First-principles data

## FeSn2 intermetallic in P4/mmm, #123
AM05 results
magnetic moment per atom: 0.5 μ_B/atom

## Zr4CuPd3Al4 in P2/m
PBEsol results
magnetic moment per atom: 0.1 μ_B/atom